Calculated properties

InP/In0.5625Al0.0625Ga0.375As on InP(001) by HSE06 + spin-orbit coupling => conduction-band offset (In0.5625Al0.0625Ga0.375As minus InP) -0.272 eV, valence-band offset (InP minus In0.5625Al0.0625Ga0.375As) -0.421 eV, calculated energy gap of InP 1.384 eV, calculated energy gap of In0.5625Al0.0625Ga0.375As 0.691 eV
LaGa0.75In0.25O3/PbHf0.75Ti0.25O3 (substrate: GdScO3(001)) by a dielectric-dependent hybrid + spin-orbit coupling (remark: this method failed a lab check: barrier for electrons) => conduction-band offset (PbHf0.75Ti0.25O3 minus LaGa0.75In0.25O3) -1.783 eV
SiGe (Ge fraction 0.1875)/SiSn (Sn fraction 0.0625) (substrate: Si0.9375Sn0.0625(001)) by HSE06 + spin-orbit coupling => conduction-band offset (Si0.9375Sn0.0625 minus Si0.8125Ge0.1875) -0.007 eV, valence-band offset (Si0.8125Ge0.1875 minus Si0.9375Sn0.0625) -0.004 eV, calculated energy gap of Si0.8125Ge0.1875 0.969 eV, calculated energy gap of Si0.9375Sn0.0625 0.959 eV
InAlSb (In fraction 0.375)/InGaAs (In fraction 0.75) (substrate: GaSb(001)) by HSE06 + spin-orbit coupling => conduction-band offset (In0.75Ga0.25As minus In0.375Al0.625Sb) -1.381 eV, valence-band offset (In0.375Al0.625Sb minus In0.75Ga0.25As) 0.395 eV, calculated energy gap of In0.375Al0.625Sb 1.180 eV, calculated energy gap of In0.75Ga0.25As 0.194 eV
InGaP (In fraction 0.0625)/Al0.0625Ga0.9375As0.3125P0.6875 (substrate: In0.125Ga0.875P(001)) by HSE06 + spin-orbit coupling => conduction-band offset (Al0.0625Ga0.9375As0.3125P0.6875 minus In0.0625Ga0.9375P) 0.071 eV, valence-band offset (In0.0625Ga0.9375P minus Al0.0625Ga0.9375As0.3125P0.6875) -0.147 eV, calculated energy gap of In0.0625Ga0.9375P 2.136 eV, calculated energy gap of Al0.0625Ga0.9375As0.3125P0.6875 2.061 eV
In0.4375Al0.5Ga0.0625As/GaAs0.375Sb0.625 on InP(001) by HSE06 + spin-orbit coupling => conduction-band offset (GaAs0.375Sb0.625 minus In0.4375Al0.5Ga0.0625As) 0.043 eV, valence-band offset (In0.4375Al0.5Ga0.0625As minus GaAs0.375Sb0.625) -0.791 eV, calculated energy gap of In0.4375Al0.5Ga0.0625As 1.396 eV, calculated energy gap of GaAs0.375Sb0.625 0.648 eV
CdTe/Hg0.375Cd0.625Te on CdTe(110) by HSE06 + spin-orbit coupling => conduction-band offset (Hg0.375Cd0.625Te minus CdTe) -0.469 eV, valence-band offset (CdTe minus Hg0.375Cd0.625Te) -0.194 eV, calculated energy gap of CdTe 1.266 eV, calculated energy gap of Hg0.375Cd0.625Te 0.603 eV
Zn0.25Cd0.75S0.875Se0.125/ZnSe (substrate: ZnSe(001)) by HSE06 + spin-orbit coupling => conduction-band offset (ZnSe minus Zn0.25Cd0.75S0.875Se0.125) 0.657 eV, valence-band offset (Zn0.25Cd0.75S0.875Se0.125 minus ZnSe) -0.456 eV, calculated energy gap of Zn0.25Cd0.75S0.875Se0.125 2.122 eV, calculated energy gap of ZnSe 2.323 eV
InP/In0.9375Al0.0625As0.375P0.625 (substrate: InP(001)) by HSE06 + spin-orbit coupling => conduction-band offset (In0.9375Al0.0625As0.375P0.625 minus InP) -0.093 eV, valence-band offset (InP minus In0.9375Al0.0625As0.375P0.625) -0.205 eV, calculated energy gap of InP 1.384 eV, calculated energy gap of In0.9375Al0.0625As0.375P0.625 1.086 eV
In0.5625Al0.4375As0.875P0.125/InP (substrate: InP(110)) by HSE06 + spin-orbit coupling => conduction-band offset (InP minus In0.5625Al0.4375As0.875P0.125) -0.194 eV, valence-band offset (In0.5625Al0.4375As0.875P0.125 minus InP) 0.184 eV, calculated energy gap of In0.5625Al0.4375As0.875P0.125 1.394 eV, calculated energy gap of InP 1.384 eV
AlGaAs (Al fraction 0.4375)/AlAs (substrate: GaAs(001)) by HSE06 + spin-orbit coupling => conduction-band offset (AlAs minus Al0.4375Ga0.5625As) -0.279 eV, valence-band offset (Al0.4375Ga0.5625As minus AlAs) 0.335 eV, calculated energy gap of Al0.4375Ga0.5625As 1.916 eV, calculated energy gap of AlAs 1.971 eV
GaAs/Al0.125Ga0.875As0.9375P0.0625 (substrate: GaAs(001)) by HSE06 + spin-orbit coupling => conduction-band offset (Al0.125Ga0.875As0.9375P0.0625 minus GaAs) 0.095 eV, valence-band offset (GaAs minus Al0.125Ga0.875As0.9375P0.0625) 0.092 eV, calculated energy gap of GaAs 1.304 eV, calculated energy gap of Al0.125Ga0.875As0.9375P0.0625 1.491 eV
InP/InAsP (P fraction 0.6875) (substrate: InP(110)) by HSE06 + spin-orbit coupling => conduction-band offset (InAs0.3125P0.6875 minus InP) -0.109 eV, valence-band offset (InP minus InAs0.3125P0.6875) -0.232 eV, calculated energy gap of InP 1.384 eV, calculated energy gap of InAs0.3125P0.6875 1.043 eV
HgMgTe (Hg fraction 0.5)/CdTe (substrate: CdTe(110)) by HSE06 + spin-orbit coupling => conduction-band offset (CdTe minus Hg0.5Mg0.5Te) 0.173 eV, valence-band offset (Hg0.5Mg0.5Te minus CdTe) -0.060 eV, calculated energy gap of Hg0.5Mg0.5Te 1.154 eV, calculated energy gap of CdTe 1.266 eV
AlN/AlGaN (Al fraction 0.875) (substrate: AlN(0001)) by HSE06 + spin-orbit coupling => conduction-band offset (Al0.875Ga0.125N minus AlN) -0.258 eV, calculated energy gap of AlN 5.636 eV, calculated energy gap of Al0.875Ga0.125N 5.327 eV
SiGe (Ge fraction 0.03125)/SiGe (Ge fraction 0.15625) (substrate: Si(001)) by HSE06 + spin-orbit coupling => conduction-band offset (Si0.84375Ge0.15625 minus Si0.96875Ge0.03125) 0.034 eV, valence-band offset (Si0.96875Ge0.03125 minus Si0.84375Ge0.15625) -0.130 eV, calculated energy gap of Si0.96875Ge0.03125 1.097 eV, calculated energy gap of Si0.84375Ge0.15625 1.001 eV
CdSTe (Te fraction 0.25)/AlAsSb (Sb fraction 0.8125) (substrate: AlAs0.1875Sb0.8125(110)) by HSE06 + spin-orbit coupling (remark: this method failed a lab check: barrier for electrons) => conduction-band offset (AlAs0.1875Sb0.8125 minus CdS0.75Te0.25) 1.110 eV
AlSb/In0.5625Ga0.4375As0.375Sb0.625 (substrate: GaSb(001)) by HSE06 + spin-orbit coupling => conduction-band offset (In0.5625Ga0.4375As0.375Sb0.625 minus AlSb) -0.925 eV, valence-band offset (AlSb minus In0.5625Ga0.4375As0.375Sb0.625) -0.302 eV, calculated energy gap of AlSb 1.456 eV, calculated energy gap of In0.5625Ga0.4375As0.375Sb0.625 0.229 eV
GaSb/In0.375Al0.625As0.4375Sb0.5625 (substrate: InAs(001)) by HSE06 + spin-orbit coupling => conduction-band offset (In0.375Al0.625As0.4375Sb0.5625 minus GaSb) 0.102 eV, valence-band offset (GaSb minus In0.375Al0.625As0.4375Sb0.5625) 0.523 eV, calculated energy gap of GaSb 0.610 eV, calculated energy gap of In0.375Al0.625As0.4375Sb0.5625 1.235 eV
SiGe (Ge fraction 0.625)/SiGe (Ge fraction 0.15625) (substrate: Si0.5Ge0.5(110)) by HSE06 + spin-orbit coupling => conduction-band offset (Si0.84375Ge0.15625 minus Si0.375Ge0.625) -0.262 eV, valence-band offset (Si0.375Ge0.625 minus Si0.84375Ge0.15625) 0.345 eV, calculated energy gap of Si0.375Ge0.625 0.902 eV, calculated energy gap of Si0.84375Ge0.15625 0.984 eV
SrHf0.5Ti0.5O3/Sr0.5Pb0.5TiO3 (substrate: SrHf0.5Ti0.5O3(001)) by a dielectric-dependent hybrid + spin-orbit coupling (remark: this method failed a lab check: barrier for electrons) => conduction-band offset (Sr0.5Pb0.5TiO3 minus SrHf0.5Ti0.5O3) -0.910 eV
Hg0.5Mg0.5S0.8125Se0.1875/MgS0.625Se0.375 on InP(001) by HSE06 + spin-orbit coupling => conduction-band offset (MgS0.625Se0.375 minus Hg0.5Mg0.5S0.8125Se0.1875) 1.447 eV, valence-band offset (Hg0.5Mg0.5S0.8125Se0.1875 minus MgS0.625Se0.375) 0.518 eV, calculated energy gap of Hg0.5Mg0.5S0.8125Se0.1875 1.861 eV, calculated energy gap of MgS0.625Se0.375 3.826 eV
Al0.3125Ga0.6875As0.4375P0.5625/InGaP (In fraction 0.1875) (substrate: In0.1875Ga0.8125P(001)) by HSE06 + spin-orbit coupling => conduction-band offset (In0.1875Ga0.8125P minus Al0.3125Ga0.6875As0.4375P0.5625) 0.104 eV, valence-band offset (Al0.3125Ga0.6875As0.4375P0.5625 minus In0.1875Ga0.8125P) 0.072 eV, calculated energy gap of Al0.3125Ga0.6875As0.4375P0.5625 2.025 eV, calculated energy gap of In0.1875Ga0.8125P 2.201 eV
InAs/GaSb on GaSb(110) by HSE06 + spin-orbit coupling => conduction-band offset (GaSb minus InAs) 0.931 eV, valence-band offset (InAs minus GaSb) -0.591 eV, calculated energy gap of InAs 0.253 eV, calculated energy gap of GaSb 0.593 eV; vs lab value: the interface of GaSb with InAs: conduction band offset = 0.88 eV (in size), valence band offset = 0.51 eV (GaSb's edge is the higher, (100) face, derived from measured 0.150 eV band overlap, superlattice optical absorption)